DFT results

| Formula | Method | Remark | Hopping diffusion barrier in the easiest direction [eV] |
|---|---|---|---|
| single Ti adatom on Cu(100) with both in-plane lattice constants reduced by 3% | RPBE | not checked against measurements | 0.405 |